Calculated properties

Task: estimate the r²SCAN+rVV10 result for Cu(111)-supported Ru6 cluster (lowest-energy flat-lying configuration).
Answer: d_min(Ru-Ru) in the cluster 2.27 angstrom, min. distance to a surface copper atom 2.47 angstrom, sum of the Bader charges of the cluster atoms -0.16 e, cluster net spin magnetic moment from Hirshfeld analysis 3.2 μ_B and adhesion energy of the cluster to the support, without cluster relaxation energy (positive = attractive) 12.65 eV

Q: What does r²SCAN+rVV10 give for Ru_4/IrO₂(110) (clean surface) (lowest-energy flat-lying configuration) (remark: the thin slab distorts)?
A: The d_min(Ru-Ru) in the cluster is 2.20 angstrom, the min. distance to a surface oxygen atom is 2.04 angstrom, the sum of the Bader charges of the cluster atoms is 1.89 e, the cluster net spin magnetic moment from Hirshfeld analysis is 4.3 μ_B and the adhesion energy of the cluster to the support, without cluster relaxation energy (positive = attractive) is 11.54 eV.

Q: What does r²SCAN+rVV10 give for Ru_6/TaC(100) (clean surface) (lowest-energy flat-lying configuration)?
A: The d_min(Ru-Ru) in the cluster is 2.48 angstrom, the min. distance to a surface carbon atom is 1.95 angstrom, the sum of the Bader charges of the cluster atoms is -0.90 e, the cluster net spin magnetic moment from Hirshfeld analysis is 0.6 μ_B and the adhesion energy of the cluster to the support, without cluster relaxation energy (positive = attractive) is 18.28 eV.

Q: What does r²SCAN+rVV10 give for a cluster of 3 Ru atoms on TiN(111) where the next N layer is replaced in full by F (most stable isomer identified, with any surface reaction) (remark: it reacts with the surface, and a lower structure may well be missing; an idealized termination)?
A: The d_min(Ru-Ru) in the cluster is 2.48 angstrom, the min. distance to a surface fluorine atom is 1.89 angstrom, the sum of the Bader charges of the cluster atoms is -0.86 e, the cluster net spin magnetic moment from Hirshfeld analysis is 0.0 μ_B and the adhesion energy of the cluster to the support, without cluster relaxation energy (positive = attractive) is 5.70 eV.

Task: estimate the r²SCAN+rVV10 result for Ru4 adsorbed on single-layer 1T-PtSe₂ (lowest-energy 3D or upright configuration).
Answer: d_min(Ru-Ru) in the cluster 2.39 angstrom, min. distance to a surface selenium atom 2.33 angstrom, sum of the Bader charges of the cluster atoms 0.63 e, cluster net spin magnetic moment from Hirshfeld analysis 3.0 μ_B and adhesion energy of the cluster to the support, without cluster relaxation energy (positive = attractive) 5.93 eV

Q: What does r²SCAN+rVV10 give for Ru5 adsorbed on single-layer 1T-HfS₂ (lowest-energy flat-lying configuration)?
A: The d_min(Ru-Ru) in the cluster is 2.70 angstrom, the min. distance to a surface sulfur atom is 2.15 angstrom, the sum of the Bader charges of the cluster atoms is 0.35 e, the cluster net spin magnetic moment from Hirshfeld analysis is 0.0 μ_B and the adhesion energy of the cluster to the support, without cluster relaxation energy (positive = attractive) is 13.95 eV.

Task: estimate the DFT (PBEsol) result for Ru_6 on clean distorted-cubic TaN(100) (lowest-energy 3D or upright configuration) (remark: a soft, vacancy-free slab, unlike the real crystal).
Answer: d_min(Ru-Ru) in the cluster 2.43 angstrom, min. distance to a surface nitrogen atom 1.97 angstrom, sum of the Bader charges of the cluster atoms -1.15 e, cluster net spin magnetic moment from Hirshfeld analysis 0.0 μ_B and adhesion energy of the cluster to the support, without cluster relaxation energy (positive = attractive) 16.52 eV

Q: What does r²SCAN+rVV10 give for a 2-atom ruthenium cluster supported on hydroxylated α-Al₂O₃(0001) bearing 15.3 bridging OH per square nanometre (lowest-energy flat-lying configuration)?
A: The d_min(Ru-Ru) in the cluster is 2.12 angstrom, the min. distance to a surface oxygen atom is 2.20 angstrom, the sum of the Bader charges of the cluster atoms is -0.01 e, the cluster net spin magnetic moment from Hirshfeld analysis is 3.9 μ_B and the adhesion energy of the cluster to the support, without cluster relaxation energy (positive = attractive) is 1.50 eV.

Task: estimate the r²SCAN+rVV10 result for a 4-atom Ru cluster on Ir(111) (lowest heaped or upright form).
Answer: d_min(Ru-Ru) in the cluster 2.37 angstrom, min. distance to a surface iridium atom 2.53 angstrom, sum of the Bader charges of the cluster atoms 0.64 e, cluster net spin magnetic moment from Hirshfeld analysis 2.9 μ_B and adhesion energy of the cluster to the support, without cluster relaxation energy (positive = attractive) 10.58 eV

Q: What does r²SCAN+rVV10 give for a 5-atom Ru cluster on bare AlN(10-10) (lowest flat-lying form)?
A: The d_min(Ru-Ru) in the cluster is 2.26 angstrom, the min. distance to a surface nitrogen atom is 1.91 angstrom, the sum of the Bader charges of the cluster atoms is -0.83 e, the cluster net spin magnetic moment from Hirshfeld analysis is 2.4 μ_B and the adhesion energy of the cluster to the support, without cluster relaxation energy (positive = attractive) is 9.14 eV.

Q: What does r²SCAN+rVV10 give for Ru_5/MgO(100) (clean surface) (lowest-energy 3D or upright configuration)?
A: The d_min(Ru-Ru) in the cluster is 2.24 angstrom, the min. distance to a surface oxygen atom is 2.18 angstrom, the sum of the Bader charges of the cluster atoms is -0.51 e, the cluster net spin magnetic moment from Hirshfeld analysis is 7.4 μ_B and the adhesion energy of the cluster to the support, without cluster relaxation energy (positive = attractive) is 4.56 eV.